Formula; Space group; Method; Formation energy from the elements [eV/atom]
WRu3; P63/mmc; MACE-MPA-0 (machine-learned potential); -0.08
FePtNi10; C2/m, No. 12; r2SCAN+rVV10; -0.06
BaCu2Sn; R-3m; GGA-PBEsol; -0.26
Ti4Ni3PtGe4; P-43m, No. 215; MS0; -0.81